Crystal	System	Method	Remark	Shortest bond length Zn-O [Å]	Longest bond length Zn-O [Å]	Bond length Zn-Ti (to the adsorbate) [Å]
bare wurtzite ZnO(10-10)	surface Zn atom (bonded to 4 O, and to Ti of the adsorbate; 1.4 Å below the adsorbate-free surface's top heavy atom) beside the adsorbed product of the step Ti(OiPr)4 → Ti(OiPr)3* + OiPr*, coverage 0.75 per nm²	r2SCAN+rVV10	the product may have lower forms	1.85	2.04	2.62